DFT results

hybrid DFT (HSE06) predicts that Zn$_{13}$Fe$_{2}$S$_{6}$Se$_{9}$ [P1] (near pair) has a calculated largest spacing between adjacent energy levels near the Fermi level of 2.464 eV, a calculated energy separation between the highest filled and lowest empty states of 2.464 eV, a net spin magnetization integrated over the cell of 8 μB and a highest spin magnetic moment among all atomic sites of 3.575 μB.

HSEsol gives a (10-11)-oriented La$_{2}$CuAl$_{6}$Si$_{4}$ surface [R-3m] (3.6 Å slab) a workfunction of 4.26 eV.

DFT-PBEsol gives K$_{2}$SiAsP [Ima2] a bulk elastic modulus of 25 GPa.

hybrid DFT (HSE06) gives Cs$_{4}$Co$_{2}$Se$_{3}$SF$_{2}$ [Cm] a density ρ of 5.549 g/cc, an avg. NN distance r$_{NN}$ of 2.674 angstrom, an a-axis length of 24.07 angstrom, a length of lattice vector b of 3.777 angstrom, a lattice parameter c of 6.540 angstrom and a β angle of the conventional unit cell of 105.7 degrees.

DFT (r2SCAN) predicts that an atomically thin sheet of 1T-platinum diselenide [P-3m1] (1-layer) (remark: doubtful: it includes the strain energy of another functional's geometry) has an enthalpy of formation of -0.43 eV/atom.

DFT (r2SCAN) predicts that a neutral O vacancy (site 3 of 6) in Pb3Ti2SnO9 [Pmm2] (30-atom cell) has a mean outward NN displacement Δr around the defect of 0.316 angstrom and a maximum host-atom displacement of 0.407 angstrom.

r²SCAN+SOC predicts that the (001) surface of Ti2TaSi6 [C222] (19.6 Å film) has a surface energy σ of 2.06 J/m2.

HISS predicts that FeMnPtPd$_{2}$Ni$_{3}$ [Pm] (remark: doubtful: the cell isn't fully relaxed) has a calculated E$_{g}$ of 0.00 eV.